According to r²SCAN+rVV10//rev-vdW-DF2, Al(CH3)Cl adspecies on the Al termination of CuAl2(001) (theta phase) (remark: the same calculation in rev-vdW-DF2 missed its lab check) has an energy of formation from Al(s), CH4(g), HCl(g) and H2(g) of -1.43 eV.

At the rev-vdW-DF2 level, Al(CH3)2 adsorbed on Ni(111) (remark: this method missed its lab check; some starts fell apart, so it may be short-lived) shows a formation energy E_f with respect to solid aluminum and gaseous CH4 and H2 of -0.20 eV.

According to HSE06, an interstitial N2 molecule in amorphous Ga2O3 (at a site beside a void where it rests at charge 0 as an N2 molecule, with N bonded to no metal, and N bonded to no metal, Fermi level at the conduction band minimum, against N2 gas) (remark: a learned potential made the glass; not checked against measurements; without dispersion; one site in one model) has a defect formation energy, q = 0 of 1.22 eV.

At the rev-vdW-DF2 level, HCO* on Al-terminated RuAl(100) (remark: this method missed its lab check) shows a formation energy relative to CH4(g), H2O(g) and H2(g) of 1.21 eV.

According to rev-vdW-DF2, CHNH2(ads) on Si-terminated WSi2(112), tetragonal phase (remark: this method missed its lab check; the surface itself rearranges) has a formation energy relative to CH4(g), NH3(g) and H2(g) of 1.11 eV.

According to RPBE//rev-vdW-DF2, atomic Sc adsorbed on Al/Sc-terminated Al3Sc(111) (remark: the same calculation in rev-vdW-DF2 missed its lab check) has an E_form relative to bulk Sc of 0.41 eV.

At the HSE06 level, O at an interstitial site in amorphous In-Ga-Zn oxide (In:Ga:Zn = 1:1:4 at. ratio) (at a site where it rests at charge 0 as a peroxide ion, with O bonded to Zn at 2.00 Å, In at 2.23 Å, and O bonded to Zn at 1.97 Å, Zn at 1.98 Å, Fermi level at the conduction band minimum, against ½O2) (remark: a learned potential made the glass; not checked against measurements, and a related check on crystals missed; one site in one model; includes a lasting rearrangement of the glass) shows a defect formation energy, q = -2 of -1.26 eV.

At the optB88-vdW//rev-vdW-DF2 level, MoO2(acac) on Mo(321) (acac: acetylacetonate) (remark: the same calculation in rev-vdW-DF2 missed its lab check) shows an energy of formation from Mo(s), CH4(g), H2O(g) and H2(g) of -0.88 eV.

According to optB88-vdW//rev-vdW-DF2, c-CH2CH2CH2CHCHCH/Ru(10-11) (remark: the same calculation in rev-vdW-DF2 missed its lab check) has a formation energy relative to CH4(g) and H2(g) of 3.84 eV.

At the r2SCAN level, F on O's site in amorphous In-Ga-Zn oxide (In:Ga:Zn = 3:1:1) (mean over sites, Fermi level at the conduction band minimum, against ½F2 and ½O2) (remark: a learned potential made the glass; not checked against measurements; some sites trap no further electrons) shows a defect formation energy, q = +1 of -1.49 eV.

At the HSE06 (relaxed in HSE06) level, one N atom replacing one O atom in amorphous In-Zn oxide (In:Zn atomic ratio 1:3) (at an O site originally bonded to In at 2.08 Å, In at 2.11 Å, Zn at 2.15 Å, In at 2.35 Å, Fermi level at the conduction band minimum, against ½N2 and ½O2) (remark: a learned potential made the glass; not checked against measurements, and a related check on crystals missed; one site in one model) shows a defect formation energy, q = +1 of 3.90 eV, a defect formation energy, q = 0 of 4.34 eV and a defect formation energy, q = -1 of 4.02 eV.

At the rev-vdW-DF2 level, Ir(CH2CHCHCH2)Cp adsorbed on Ir(111) (remark: this method missed its lab check) shows a formation energy (against Ir(CH2CHCHCH2)Cp(g)) of -1.01 eV and a formation energy E_f with respect to solid iridium and gaseous CH4 and H2 of 10.39 eV.